Calculations on a Ge dangling bond (backed by three Ge) near the interface of HfO2 on Ge(001) (0.7 Å into the Ge from interface 2, the lower (001) face of Ge against HfO2, total charge 0, reaction: Ge-H + H′2 → Ge-H′ + HH′) with HSE06 hybrid DFT (remark: one path at one site in one model; an end point may not be fully relaxed; not checked against measurements) yield a relative energy of the final state (zero = neutral passivated site alone + H2 gas) of 0.11 eV.